Compound; Case; Method; Remark; Result
single Li atom on a pristine 2D GaS sheet, one monolayer thick and freestanding; at its final position after adsorption; r²SCAN+rVV10; the spin state depends on the k-mesh; "Hirshfeld spin moment of Li 0.01 μ_B; total magnetic moment 1 μ_B"
gaseous RuBr2(CO)4⁺; doublet, cation of: dibromotetracarbonylruthenium; ωB97X-D3(BJ); -; "Hirshfeld charge q(Ru) 0.32 e; Hirshfeld atomic charge of each Br 0.05 e; minimum Hirshfeld charge on a single CO ligand 0.13 e; most positive carbonyl ligand charge (Hirshfeld) 0.16 e; Hirshfeld spin density on Ru 0.01; Hirshfeld spin population ρ_spin of each Br 0.49"
ZrF4⁻ + C2H4 dissociation channel of gas-phase ZrF4(C2H4)⁻; -; ωB97M-V//ωB97X-D3(BJ); not checked against measurements; dissociation energy at 0 K 0.92 eV
a-InZnO (In:Zn = 1:3); In atom (bonded to 5 O at 2.04 to 2.46 Å), defect-free, melt-quenched sample 2; DFT-r2SCAN; "such values missed their lab check, which had only other elements; a learned potential made the glass"; "¹¹⁵In quadrupolar coupling constant C_Q -214 MHz; quadrupole asymmetry parameter η 0.78"
gas-phase dissociative ionization e⁻ + TaMe → Ta + CH3⁺ + 2 e⁻; -; r²SCAN-D4//ωB97X-D3(BJ); "not checked against measurements; an atom's spin-orbit lowering may be too small"; 0 K thermochemical limit for the reaction 12.64 eV
thermal ALD of Rh on Rh(211) from Rh(acac)3, then H2; doses: 10 Pa for 2 s then 100 Pa for 10 s, with 5 s purges, acac: acetylacetonate; a mean-field microkinetic model on rev-vdW-DF2 (worse than guessing on published processes); "this model missed its lab check; every site acts as a step edge in the model; the model has no sink for the precursor's carbon, so any that stays limits growth; saturation is unsure, as dense layers rebuild the surface; no growth of Rh; that may be false, as this functional puts deposition too far uphill"; net number of Rh atoms deposited per unit area per cycle at 100 °C 0.00 atoms/nm²
Ru(CF3C(O)CC(CF3)O)(hfac)(CO)2 adsorbed on Ru(0001); hfac: hexafluoroacetylacetonate; rev-vdW-DF2; -; "sum of net atomic Bader charges over the adsorbate -2.53 e; ΔΦ (after minus before adsorption) at one adsorbate per 1.59 nm² 0.60 eV; maximum harmonic vibrational wavenumber of the adsorbate 3075 cm-1"
low-density a-InGaZnO4 (ρ = 5.24 g/cm³); "Zn atom (bonded to 5 O; to 4 O without the defect; 2.76 Å from the defect) at interstitial H (charge +1; as a hydroxyl; nearest metals Ga at 2.3 Å, Zn at 2.6 Å, Zn at 2.8 Å, Ga at 3.3 Å and In at 3.5 Å)"; LAK on r²SCAN geometries; "such values missed their lab check; a learned potential made the glass"; QCC C_Q for Zn-67 8.8 MHz